Formula	System	Theory	Remark	Initial-state ΔBE(Zn 1s) vs. the Zn mean in the defect-free film [eV]	Zn 1s binding energy shift without final-state effects, relative to the same atom in the absence of the defect [eV]
amorphous InGaZnO4 (cooled at 270 K/ps)	Zn atom (neighbours O at 1.88, 1.94 and 2.11 Å; H at 1.67 Å; nearest metal In at 2.98 Å; 1.67 Å from the defect) at interstitial H (charge -1; as H on metal; nearest metals Zn at 1.7 Å, In at 1.8 Å, Ga at 3.0 Å, Zn at 3.0 Å and Ga at 3.5 Å)	r²SCAN	not checked against measurements; a learned potential made the glass; usually not the lowest form at this charge; without the cell's charged background, about 0.2 eV higher per unit of positive charge; with the core hole its sign may differ	0.22	0.22